DFT results

| crystal | symmetry | case | theory | remark | result |
|---|---|---|---|---|---|
| m-hafnium oxide | - | complex of a tin atom occupying a hafnium lattice site and a carbon atom occupying an oxygen lattice site (Sn_Hf–C_O), on the O site with 3 Hf neighbours at a mean 2.08 Å, net spin 1 μB at charge +1 and 2 μB at charge 0 | HSE06 + one-dimensional multiphonon theory | one charge is never the lowest (negative U); the spin is unsure; one vibration describes it poorly; from an extrapolated curve; other routes probably dominate; such values missed their lab check badly, and real capture can be far faster | direct multiphonon electron capture cross-section at 300 K, charge state +1 2.2e-20 cm²; direct multiphonon electron capture cross-section at 150 K, charge state +1 1.7e-23 cm²; direct multiphonon electron capture cross-section at 450 K, charge state +1 1.1e-18 cm²; electron capture coefficient Cn at 300 K by direct multiphonon capture, initial charge state +1 2.1e-13 cm³/s; Ea of the electron capture cross section around 300 K, defect initially in charge state +1 0.28 eV |
| copper(I) iodide | F-43m | in shear on (111) along [11-2], other stresses relaxed | RPBE | - | τ_true at shear strain γ = 1.4% 0.14 GPa; τ_true at shear strain γ = 3.5% 0.34 GPa; τ_true at shear strain γ = 7% 0.66 GPa; τ_true at shear strain γ = 10.5% 0.94 GPa; τ_true at shear strain γ = 14% 1.19 GPa; τ_true at shear strain γ = 17.5% 1.40 GPa |
| the reaction Ta(CH3)3(NH2)Cl2* → Ta(CH3)2(NH2)Cl2* + CH3* on N-terminated ε-TaN(10-11) | - | - | harmonic transition-state theory on rev-vdW-DF2 | this method missed its lab check on barriers; a bond is so stretched that an adsorbate may be little more than its pieces; no saddle was found on the path; further bonds break past the saddle | 300 °C reverse rate constant per site at unit coverages, log10(k/s⁻¹) -6.4 |
| individual W atom on an uncovered AlN(10-10) substrate | - | - | transition-state theory on HSE06//r2SCAN+rVV10 with r2SCAN+rVV10's prefactor | the same calculation in r2SCAN+rVV10 missed its lab check on barriers; assumes that the spin changes freely along the path | adatom hop rate per path along the second-easiest diffusion direction at 25 °C 2.6e-20 s⁻¹; adatom hop rate per path along the second-easiest diffusion direction at 100 °C 1.1e-13 s⁻¹; adatom hop rate per path along the second-easiest diffusion direction at 250 °C 3.8e-06 s⁻¹; adatom hop rate per path along the second-easiest diffusion direction at 400 °C 0.059 s⁻¹ |